First-principles data

Within r2SCAN meta-GGA, LiNb3Cl8 (Cmce) is found to have an energy above the ground-state hull of 0.0 meV per atom, a cohesive energy per atom of 4.24 eV per atom and a volumetric mass density of 3.27 g cm⁻³.